Simulation summary

| compound | space group | system | functional | remark | ¹⁷⁷Hf HFC principal value Aii (lowest in magnitude) [MHz] | ¹⁷⁷Hf principal hyperfine coupling constant (middle by magnitude) [MHz] | hafnium-177 hyperfine interaction tensor eigenvalue farthest from zero [MHz] |
|---|---|---|---|---|---|---|---|
| polar orthorhombic hafnium(IV) oxide | Pca2_1, no. 29 | zirconium–carbon complex (Zr_Hf–C_O), charge -1, spin 1/2, on the O site with 4 Hf at a mean 2.18 Å, about C1 symmetry, nucleus: Hf with 6 O at 2.08 to 2.31 Å and 1 C at 2.22 Å, 2.22 Å from the atom with the most spin | HSE06 hybrid DFT | this charge is never the stable one; the electron may be partly the host's own; the isotropic part lacks core polarization | 69.4 | 70.6 | 105 |